Formula; Symmetry; Case; Theory; Thermopower at 300 K for a doping level of 1e+18 cm⁻³ [μV/K]; Thermopower at 300 K for a doping level of 1e+19 cm⁻³ [μV/K]; Thermopower at 300 K for a doping level of 1e+20 cm⁻³ [μV/K]; Thermopower at 300 K for a doping level of 1e+21 cm⁻³ [μV/K]
Mg2SeS; R-3m; holes in the valence band; r2SCAN + spin-orbit coupling; 479; 287; 130; 50